Simulation summary

Task: estimate the mBEEF result for trigonal Na1 Se2 Y1 (space group P-3m1, No. 164) (on the lattice of NaInSe2).
Answer: calculated minimum direct band gap 3.111 eV

Task: estimate the PBEsol result for CaMg2Sb2 (space group P-3m1) (at 2 GPa).
Answer: calculated minimum direct band gap 1.385 eV